Within rev-vdW-DF2, gaseous Cu(C5H2F7N2)2 (C5H2F7N2 has SMILES N=C(C(F)=C([NH-])C(F)(F)F)C(F)(F)F) (from the crystal with space group P21/c, 2 formula units per primitive cell) is found to have a dipole moment of 0.00 D, a lowest harmonic vibrational frequency of 16 1/cm and a d_avg(Cu–N) of 1.942 angstrom.

gaseous Ti(NCO)(OMe)3 (name: (isocyanato)trimethoxotitanium) was studied in ωB97M-V without VV10//ωB97X-D3(BJ), where its dipole moment equals 5.31 D.

gaseous CH3 was studied in PBE0-D3(BJ), where its electric dipole moment equals 0.00 D, its HOMO energy equals -6.82 eV, its computed HOMO–LUMO energy gap equals 5.20 eV, its zero-point vibration energy equals 78.2 kJ/mol and its standard molar entropy at 298 K equals 195 J/(mol K).

Within PBE0-D3(BJ), gaseous TaCl4(NHtBu) is found to have a dipole moment of 4.09 D, a HOMO level of -8.24 eV, a computed HOMO-LUMO energy gap of 5.06 eV, a zero point energy of 376.0 kJ/mol, a standard molar entropy at 298 K of 523 J/(mol K) and a harmonic wavenumber of the most intense infrared absorption of 357 1/cm.

a two-atom system of uncharged Sc and Y in free space (sign convention: + for a positive Y end, state: lowest found) was studied in scalar-relativistic r2SCAN, where its net electric dipole at a pair distance of 2 Å equals 0.18 D, its net electric dipole at a pair distance of 2.2 Å equals 0.19 D and its net electric dipole at a pair distance of 2.4 Å equals 1.72 D.

Within ωB97X-D3(BJ), gaseous MoI3 is found to have a dipole moment of 0.00 D.

gaseous MoO(NH2NH)(OH)Br2 was studied in ωB97X-D3(BJ), where its dipole moment equals 5.58 D.

Within PBE0-D3(BJ), gaseous PHMe2 is found to have a dipole moment of 1.34 D, a HOMO level of -6.68 eV, a computed HOMO-LUMO energy gap of 6.46 eV, a zero point energy of 220.0 kJ/mol, a standard molar entropy at 298 K of 293 J/(mol K) and a harmonic wavenumber of the most intense infrared absorption of 2375 1/cm.